Computed values

With Boltzmann equation in r²SCAN, with Bi's mass set to 72.6, we obtain for the Na-Ba-Bi compound NaBaBi (space group No. 189) (temperature: 300, mass of: Bi, mass: 72.6) a relative coherence contribution to the lattice thermal conductivity at 300 K (BTE, r2SCAN, one element's mass changed) of 6.92 %, a four-phonon scattering fraction for heat-carrying modes at 300 K from the Boltzmann transport equation with r2SCAN and an altered atomic mass for one element of 6.2 %, a phonon mean free path at 50% cumulative lattice thermal conductivity at 300 K (BTE, r2SCAN, one element's mass changed) of 23.3 nm, an a-axis lattice thermal conductivity κ_lat at 300 K with mass substitution on one element (r2SCAN, phonon BTE) of 1.21 W/mK, a b-axis lattice thermal conductivity at 300 K (BTE, r2SCAN) with the atomic mass of one element changed of 1.21 W/mK and a c-axis lattice thermal conductivity at 300 K from the Boltzmann transport equation in r2SCAN with the atomic mass of one element altered of 1.74 W/mK. Calculations on Hg2GeO4 (space group No. 62) (gap: HSE06, wavelength: 589, thickness: 500) with an independent-particle absorption spectrum (r²SCAN, shifted to HSE06's gap) yield a computed energy of the absorption threshold above the fundamental gap of 0.28 eV, a refractive index n (λ = 589 nm) of 2.36 and a birefringence value (Δn) at λ = 589 nm of 0.306. Calculations on In2Sn3S7 (indium tin sulfide) (space group No. 11) with hybrid DFT (HSE06) yield a min[E_CB2(k) − E_CB1(k)] for k near the CBM (HSE06, up to 5 eV) of 0.00 eV. Calculations on the Ti-Ni-Zn compound TiNi6Zn (space group No. 123) with r²SCAN, harmonic yield a maximum phonon frequency (r2SCAN) of 298 cm^-1, a r2SCAN frequency of the softest cell-doubling mode (imaginary shown as negative) of 81 cm^-1, an upper-to-lower edge frequency ratio of the lowest phonon band gap (r2SCAN, 1 if no gap) of 1 and a C_V per unit volume at 298 K (r²SCAN, harmonic) of 3.402 MJ/(m³·K). With DFT (r2SCAN), we obtain for TlBrF (space group Pm) a computed band gap of 2.08 eV. Calculations on KP5 (potassium phosphide) (space group No. 62) with DFT (r2SCAN) yield a volumetric mass density of 2.34 g/cc and a crystal binding energy relative to isolated atoms of 3.24 eV/atom. With DFT (r2SCAN), we obtain for Ba3Ga3N5 (barium gallium nitride) (space group No. 15) a shear modulus of elasticity of 31 GPa and an E of 83 GPa. Calculations on the Mg-Pt-Sn compound MgPt2Sn2 (space group No. 164) with r²SCAN+rVV10 yield a computed band gap of 0.00 eV. Calculations on ZrCd (space group P4/nmm) with phonons alone in r²SCAN, at 300 K yield an electron λ_mfp (300 K, r2SCAN, any SOC correction applied) of 6.9 nm and a r2SCAN electron-phonon resistivity at 300 K, SOC-corrected where applicable of 28.49 μΩ cm. Calculations on Ba2SnSi2O8 (space group P4bm) with r²SCAN+U yield a volumetric mass density of 4.91 g/cc. Calculations on ThRu2P2 (thorium ruthenium phosphide) (space group No. 62) with HSE06+D3 yield a net magnetization of 0.00 μB/atom. With DFT (r2SCAN), we obtain for the (103) surface of Ag4Zn3 (space group I4/mmm) an electron work function of 4.28 eV. Calculations on MgBeSn2P4 (magnesium beryllium tin phosphide) (space group No. 82) with strained cells' levels (r²SCAN, without spin-orbit coupling) yield a hole deformation potential Ξ_h of 1.9 eV. Calculations on BaCd(CO3)2 (space group R-3) with hybrid DFT (HSE06) yield a computed band gap of 5.46 eV. Calculations on the Dy-Y-Fe compound DyYFe4 (space group No. 216) with DFT (r2SCAN) (remark: 4f moments left out) yield a maximum magnetic moment on an individual atom of 2.56 μB, a saturation magnetic polarisation J_s of 0.89 T, an absolute spin polarisation at the Fermi level of 75 % and an E(lowest non-FM order) − E(FM) of 77 meV per magnetic atom. With DFT (r2SCAN), we obtain for Ca2ZnGa3 (space group Cm) an average volume per atom of 20.7 Å³ per atom. Calculations on the Sc-Ni-Cu compound ScNiCu (space group No. 63) with DFT (r2SCAN) yield a room-temperature resistivity of 20.4 μΩ cm. With HSE06 with spin-orbit coupling, we obtain for Bi2Sb2S3 (space group No. 166) an E_inv (HSE06, negative for inverted bands) of -1.44 eV, a SOC-included electronic gap at the HSE06 level of 0.13 eV and a HSE06 topological band gap of 0.13 eV. With Boltzmann equation in r²SCAN, we obtain for antifluorite Mg2Ge (space group Fm-3m) a relative coherence contribution to the lattice thermal conductivity at 300 K (BTE, r2SCAN) of 2.10 %, a κ_ph anisotropy ratio (max/min, 300 K, r2SCAN-BTE) of 1.00, a smallest principal value of the lattice thermal conductivity tensor at 300 K from the Boltzmann transport equation with r²SCAN of 10.12 W/mK, an average relative linewidth ⟨Γ/ω⟩ at 300 K from the r2SCAN phonon Boltzmann equation of 1.14 %, an average lattice thermal conductivity at 300 K from the Boltzmann transport equation with r2SCAN of 10.12 W/mK and a r2SCAN orientationally averaged lattice thermal conductivity κ_lat for 20 nm grains at 300 K of 5.02 W/mK. Experimentally, it has a thermal conductivity of 6.6 W/(m K) (antifluorite, lattice part). With r²SCAN+U, we obtain for PtVO4 (platinum vanadium oxide) (space group No. 109) a volumetric mass density of 8.29 g/cc and a formation energy with respect to competing phases of -4 meV atom⁻¹. Calculations on K2HgSnTe4 (potassium mercury tin telluride) (space group No. 121) with hybrid DFT (HSE06) yield an E_f of -0.67 eV/atom. With Boltzmann equation in the hybrid HSE06, with Hg's mass set to 50, we obtain for Gd2HgO4 (gadolinium mercury oxide) (space group No. 12) (temperature: 300, mass of: Hg, mass: 50.0) (remark: without scattering by spins) an average lattice thermal conductivity at 300 K from the Boltzmann transport equation (HSE06, mass of one element changed) of 4.96 W/mK, a largest principal value of the HSE06 BTE lattice thermal conductivity tensor at 300 K after mass substitution on one element of 5.73 W/mK, a smallest principal value of the HSE06 BTE lattice thermal conductivity tensor at 300 K with the mass of one element artificially altered of 4.10 W/mK, a κ_L,max/κ_L,min at 300 K (HSE06 phonon BTE, mass of one element altered) of 1.40, an average κ_L without isotope scattering at 300 K (HSE06 BTE, one element's mass modified) of 4.98 W/mK and an a-axis lattice thermal conductivity at 300 K (BTE, HSE06, atomic mass of one element modified) of 4.98 W/mK. Calculations on Bi4MgTe7 (bismuth magnesium telluride) (space group No. 164) with MPB, on r²SCAN with the gap of HSE06 (remark: the shortest wavelength that was tried) yield a shortest anomalous-dispersion wavelength λ_min of a waveguide of 1138 nm. Calculations on huntite-type praseodymium aluminium borate with DFT (r2SCAN) yield a κ_ph,a (300 K, r2SCAN BTE) of 10.69 W/mK, a κ_ph(300 K) parallel to b from the Peierls–Boltzmann equation at the r²SCAN level of 10.69 W/mK, a κ_ph ∥ c (300 K, BTE, r2SCAN) of 10.12 W/mK, a phonon MFP at 50% of cumulative κ_L at 300 K from the Boltzmann transport equation with r2SCAN of 24.8 nm, a Tr(κ_L)/3 of the isotopically pure material at 300 K (BTE, r2SCAN functional) of 10.55 W/mK and a fractional four-phonon contribution to the inverse lifetime of heat-carrying phonons at 300 K from Boltzmann transport theory at the r2SCAN level of 7.3 %. Calculations on Na2HgF6 (sodium mercury fluoride) (space group No. 58) with DFT (r2SCAN) yield an average volume per atom of 15.8 Å³ per atom. Calculations on NaSbTe2 (space group R-3m) with r²SCAN with independent particles and HSE06's gap, at long wavelengths yield a zero-frequency birefringence at the independent-particle level of 0.580 and a zero-frequency IPA refractive index n(0) of 3.94. Calculations on the Ca-La-In compound Ca3LaIn4 (space group No. 166) with r²SCAN with the coupling to phonons yield a r2SCAN electronic specific heat coefficient γ, including any spin-orbit correction of 14.92 mJ/(mol K²). Calculations on PrZn2P2 (space group P-3m1) with DFT (r2SCAN) yield an average volume per atom of 19.7 Å³ per atom. With DFT (r2SCAN), we obtain for Ba2HfS4 (barium hafnium sulfide) (space group No. 139) a volumetric mass density of 4.97 g/cc and a formation energy with respect to competing phases of -6 meV atom⁻¹. With r²SCAN+DMFT at 600 K with a fixed double counting, we obtain for L10 MnPd (space group No. 123) a relative resistivity variation (assumed scattering rate 1/τ → 0.1/τ) of 12 %, a S²σ (paramagnetic, DMFT, T = 600 K) of 5.0 μW/(cm K²) and an electronic contribution to the thermal conductivity of the paramagnetic phase at 600 K (DMFT) of 13.3 W/mK. With DFT (r2SCAN), we obtain for TlBa2RuO6 (thallium barium ruthenium oxide) (space group No. 12) a net magnetization of 0.00 μB/atom. With DFT (r2SCAN), we obtain for the (001) surface of CuAu-ordered CuInS2 (space group P-4m2) (remark: may be polar) a surface formation energy of 1.18 J/m^2.